Computed values

Compound & Symmetry & Case & Theory & Remark & ΔE_sub [eV] \\
\hline
YSc2Pt9 & P4/mmm & Mn substituting for Sc, 1 in 4 & r2SCAN & - & 2.7 \\
AlTi3C & R-3m & Al-site W, 1 in every 7 substituted & r²SCAN+SOC & - & 1.7 \\
Cr4V3 & R-3 & vanadium-site Sn, 1 in every 12 substituted & PET-OMat-S (machine-learned potential) & - & 1.3 \\
GaCr2C MAX phase & P63/mmc & Ga-site As, 1 in every 8 substituted & PBEsol & - & 0.4 \\
Ir3Ba2O8 & C2/m & O-site N (site 2 of 3), 1 in every 16 substituted & r²SCAN+D3(BJ)-ATM & - & 2.6 \\
LaY2Ir7Cu2 & C2/m & Ca substituting for Y, 1 in 6 & r2SCAN & - & 1.1 \\
GaIr3Y2Si4 & P-4m2 & Ga-site Al, 1 in every 4 substituted & PBEsol & - & -0.5 \\
AuPt12Sb3 & P4/mmm & Pt-site Fe (site 1 of 5), 1 in every 24 substituted & r2SCAN & - & -0.5 \\
Hf5Se9Te & P3m1 & Se-site Br (site 1 of 9), 1 in every 27 substituted & r2SCAN & doubtful: it includes the strain energy of another functional's geometry & 0.1 \\
BiSc2SbTe6 & P1 & Sc-site Ti (site 2 of 2), 1 in every 6 substituted & r²SCAN+rVV10 & doubtful: it includes the strain energy of another functional's geometry & 1.8 \\
Al2TaTi4C3 & R3m & C-site B (site 3 of 3), 1 in every 12 substituted & PET-MAD-S 1.6 (machine-learned potential) & - & 1.7 \\
rutile GeO2 & P42/mnm & Be substituting for Ge, 1 in 8 & LDA & doubtful: it includes the strain energy of another functional's geometry & 3.0 \\
Ni3In & P63/mmc & Zr substituting for In, 1 in 6 & r2SCAN & - & -1.3 \\
La2MgBaO5 & Immm & Ba-site Cs, 1 in every 5 substituted & PBEsol & doubtful: it relaxed to a cell whose proportions differ from the given one's by over 8% & 3.8 \\
Pb5S2Se2Te & Cm & Sb substituting for Pb (next to 3 S and 3 Se), 1 in 15 & vdW-DF2 & doubtful: it includes the strain energy of another functional's geometry & 1.9 \\
Hg2CdMgTe4 & P-42m & Cd-site In, 1 in every 4 substituted & HSE06 & doubtful: it includes the strain energy of another functional's geometry & 0.8 \\